DFT results

* ordered Rb₀.₈₇₅Li₀.₁₂₅Si (Pa3̄): DFT-r2SCAN volume 33.9 Å³ per atom
* Hg2TlI (I4/mmm): r2SCAN+rVV10 calculated energy band gap 0.00 eV
* Pd4Pt5Bi (I4/mmm): r2SCAN+rVV10 incompressibility 206 GPa
* CsAcTh2Te4 (R-3m): DFT-r2SCAN modulus of rigidity 15 GPa, Young's modulus (Y) 40 GPa
* Sb4Se3S3 (P21/m): r2SCAN+rVV10 magnetic moment per atom 0.00 μB per atom
* TaMo5Te8 (P31): DFT-r2SCAN volume 26.6 Å³ per atom
* La₃Cu₃As₄ (I4̄3d): DFT-r2SCAN calculated energy band gap 0.72 eV
* Er₂NiRhAs₂ (P6̄m2): r2SCAN+rVV10 mass density 9.86 g/cm3, energy relative to the most stable decomposition products 69 meV atom⁻¹, DOS at E_F 0.40 per eV per atom
* ZrSiSb (P4/nmm), (001) surface: DFT-r2SCAN surface energy 0.85 J/m²
* RhCuAl2 (Cmme), (110) surface: r2SCAN+rVV10 vacuum work function 4.84 eV
* Be2PoTe (P3m1), interstitial H: the study of a defect (r2SCAN+rVV10, against HSE06's band edges) E_f(defect) at E_F = (E_V + E_C)/2 for the most favorable chemical potentials 1.20 eV
* Mg₁₆Cd₇Sb₂Te₂₃ (P1): HSEsol volume 33.5 Å³ per atom
* LiSr₆La₂V₃O₁₆ (C2/m): r2SCAN+U enthalpy of formation -3.10 eV/atom
* Ca₂CuAlO₄ (P4/mmm), element: O: r2SCAN, initial state alone mean initial-state E_B(O 1s) 526.94 eV, range of initial-state O 1s binding energies across sites 0.92 eV
* RbV₄O₁₀ (P2₁/m): DFT-r2SCAN volume 16.7 Å³ per atom
* LiSr₂BiSe (P2₁/m): DFT-r2SCAN mass density 5.21 g/cm3, energy relative to the most stable decomposition products 84 meV atom⁻¹, cohesive energy per atom 3.47 eV/atom
* CdBe₄Te₅ (P4̄m2): r2SCAN+rVV10 calculated smallest valence-to-conduction band separation at the same k-point 1.92 eV
* SrWO₄ (P2₁/c): r2SCAN+rVV10 modulus of rigidity 24 GPa, Young's modulus (Y) 63 GPa
* Ta₂O₃(OH)₄·5H₂O (C2): r2SCAN+rVV10 magnetic moment per atom 0.00 μB per atom
* ZnGe(BO₃)₂ (R3̄): NEVPT2 position of the ³T_2(³F) band of Ni²⁺ 0.94 eV, Ni²⁺ ³A_2 → ³T_1(F) transition energy 1.60 eV, ligand-field excitation energy to the ³T_1(P) state of nickel(II) 3.24 eV
* Zr₃₀In₅CBi₁₈ (P3̄1m), (101̄1) surface: DFT-PBEsol surface energy 1.29 J/m²
* TaMoB₂ (P2₁/m): DFT-r2SCAN enthalpy of formation -0.70 eV/atom
* Lu15W8TcO48 (P1): DFT-r2SCAN volume 11.9 Å³ per atom
* Zn₁₆Ge₇Te₃₂ (P4̄2m), non-spin-polarized: r2SCAN+rVV10 mass density 5.56 g/cm3, cohesive energy per atom 2.76 eV/atom
* Ho₆Ni₁₆Si₇ (Fm3̄m): DFT-r2SCAN incompressibility 157 GPa
* Ni₇Pd₂ (Immm): DFT-r2SCAN magnetic moment per atom 0.69 μB per atom
* AuVO₄ (P4/n): DFT-r2SCAN mass density 5.48 g/cm3, energy relative to the most stable decomposition products 29 meV atom⁻¹, cohesive energy per atom 4.72 eV/atom
* Ir₃O₆(O₂) (P2₁/c): DFT-r2SCAN (remark: the magnetic order is undecided) largest site-resolved magnetic moment 0.08 μ_B, spontaneous magnetization 0.01 T, magnitude of the spin polarization at the Fermi level 1 %, E(lowest non-FM order) − E(FM) 0.0 meV per magnetic atom
* Pd₂PtCu₄ (R3̄m): DFT-r2SCAN modulus of rigidity 69 GPa, Young's modulus (Y) 184 GPa
* Pt₅Cu₂Si (Pbam): DFT-r2SCAN incompressibility 231 GPa
* DyAuS₂ (R3̄m): DFT-HSE06 mass density 6.54 g/cm3
* Zr3C2As2 (P-3m1), (0001) surface: DFT-r2SCAN surface energy 0.23 J/m²